Computed values

1. Ga on In's site beside a vacancy of Se in free-standing monolayer InSe: rev-vdW-DF2 ground-state charge for electron chemical potential at midgap 0.00 e
2. Fe substituting for B in free-standing single-layer h-BN: HSE06 ground-state charge for electron chemical potential at midgap 0.00 e, maximum stable defect charge q_max 0.00 e, minimum stable charge state -1 e
3. freestanding 2H-phase WS2 monolayer with one W atom replaced by Ta under 2% in-plane biaxial tension: rev-vdW-DF2 ground-state charge for electron chemical potential at midgap -1 e
4. O on Se's site beside O on Se's site in the same plane in free-standing monolayer 2H-MoSe2: rev-vdW-DF2 ground-state charge for electron chemical potential at midgap 0.00 e
5. sulfur-for-selenium substitution paired with a neighbouring selenium vacancy within the same selenium sublayer of free-standing 1L 2H-WSe2: HSE06 ground-state charge for electron chemical potential at midgap 0.00 e, maximum stable defect charge q_max 0.00 e, minimum stable charge state -1 e